First-principles data

According to LDA, monoclinic ZrO2 (010) (5.2 Å film) has a surface energy per unit area of 2.7 J/m2. In experiments on ZrO2 (monoclinic, P21/c), the mean surface energy is 2.9 J/m² (surface enthalpy, hydrated surface, averaged over facets, calorimetry on nanoparticles).
According to GGA-PBE, ZrTaCN (11-20) [P3m1, trigonal] (7.9 Å film) has a surface energy per unit area of 2.9 J/m2.